Simulation summary

Be2NbN3 in Pbcn
functional: r²SCAN
E_form: -1.1 eV/atom

strontium tin sulfide Sr2SnS4 in Pbam, #55
functional: r²SCAN
E_form: -1.6 eV/atom

KF·2H2O in Pmc21, #26
functional: GGA-PBE
E_form: -1.5 eV/atom
experimental value: formation enthalpy -278.11 kcal/mol for KF(H2O)2 (298 K)

Ba5Pt2Cd in I4/mcm
functional: r²SCAN
E_form: -0.6 eV/atom

Tm2Mn2O7 in Fd-3m
functional: r2SCAN+U
E_form: -3.0 eV/atom

Y2BrCl5 in Pm, #6
functional: r2SCAN+rVV10
E_form: -2.6 eV/atom

NbI3 (niobium(III) iodide) in P63/mcm, #193
functional: HSE06
E_form: -0.7 eV/atom

intermetallic LaMnNi2 in Fm-3m, #225
functional: r²SCAN
E_form: 0.0 eV/atom

Sc6RuOsAl in Immm
functional: r²SCAN
E_form: -0.4 eV/atom

palladium cadmium arsenide Pd7Cd4As6 in Im-3m, #229
functional: r²SCAN
E_form: -0.3 eV/atom

manganese cobalt germanide MnCoGe4 in Aea2, #41
functional: r²SCAN
E_form: 0.0 eV/atom

Li5V3O8 in P2/m
functional: r2SCAN+U
E_form: -2.5 eV/atom

europium cobalt oxide EuCoO2 in P4/mmm, #123
functional: r²SCAN
E_form: -2.1 eV/atom

rubidium sodium vanadium oxide Rb2NaVO4 in I-4, #82
functional: r²SCAN
E_form: -2.3 eV/atom

Li7V2O2Br9 in C2/m, #12
functional: r2SCAN+U+rVV10
E_form: -1.7 eV/atom

α-Bi2O3 in P21/c
functional: r²SCAN
E_form: -1.3 eV/atom
experimental value: formation enthalpy -573.9 kJ/mol